First-principles data

Compound & Symmetry & Case & Functional & Remark & Result \\
\hline
MgCdZn6O8 & Cm & -0.5% biaxial strain in the (001) plane & MACE-MPA-0 (machine-learned potential) & - & total energy per atom referenced to zero strain 0.307 meV atom⁻¹; mean in-plane stress σ_∥ (positive = tensile) -0.763 GPa \\
ZnMg₂O₃ & P3̄m1 & +1.6% uniaxial strain along [1-100], other dimensions held & rigid-ion Morse (force field) & - & total energy per atom referenced to zero strain 2.294 meV atom⁻¹; uniaxial stress (+ tensile, − compressive) 4.823 GPa \\
V₂NbTa₃N₆ & P321 & -1.6% biaxial strain in the (0001) plane & PBE & - & total energy per atom referenced to zero strain 11.52 meV atom⁻¹; mean in-plane stress σ_∥ (positive = tensile) -10.90 GPa \\
tausonite (STO) & - & -1.5% biaxial strain in the (001) plane & rigid-ion Morse (force field) & - & total energy per atom referenced to zero strain 4.572 meV atom⁻¹; mean in-plane stress σ_∥ (positive = tensile) -4.146 GPa \\
VTiGe₂ & Pmm2 & +0.75% shear strain between [001] and [010] & SevenNet-0 (machine-learned potential) & doubtful: it relaxed to a cell whose proportions differ from the given one's by over 8% & total energy per atom referenced to zero strain 0.226 meV atom⁻¹; σ_shear 0.607 GPa \\
Sb3GaSe4Te2 & - & sheet, +3% biaxial strain in its plane & PET-OMAD-S+D3(BJ) (machine-learned potential) & - & total energy per atom referenced to zero strain 6.643 meV atom⁻¹; average in-plane stress σ_2D (+ tensile, − compressive) 1.135 N/m \\
NiPdGe & P4/nmm & +3% biaxial strain in the (001) plane, other dimensions held & MACE-MPA-0 (machine-learned potential) & - & total energy per atom referenced to zero strain 23.04 meV atom⁻¹; mean in-plane stress σ_∥ (positive = tensile) 8.259 GPa \\
corundum-type indium(III) oxide & - & +1.5% uniaxial strain along [0001] & PET-OMat-S (machine-learned potential) & - & total energy per atom referenced to zero strain 1.354 meV atom⁻¹; uniaxial stress (+ tensile, − compressive) 2.156 GPa \\
wurtzite aluminum antimonide & - & +1.5% shear strain between [1-100] and [0001] & PBEsol & - & total energy per atom referenced to zero strain 0.460 meV atom⁻¹; σ_shear 0.336 GPa \\
Hf2Ti2NbN5 & R3m & +1% biaxial strain in the (0001) plane & PET-OMat-S (machine-learned potential) & - & total energy per atom referenced to zero strain 2.720 meV atom⁻¹; mean in-plane stress σ_∥ (positive = tensile) 3.991 GPa \\
Ti₅Hf₃Si₈ & Pm & +1.5% biaxial strain in the (001) plane, other dimensions held & PET-MAD-S 1.6 (machine-learned potential) & - & total energy per atom referenced to zero strain 7.193 meV atom⁻¹; mean in-plane stress σ_∥ (positive = tensile) 4.768 GPa \\
BaTeF6 & Fdd2 & -2% uniaxial strain along [010] & PET-OMat-S (machine-learned potential) & - & total energy per atom referenced to zero strain 1.114 meV atom⁻¹; uniaxial stress (+ tensile, − compressive) -1.077 GPa \\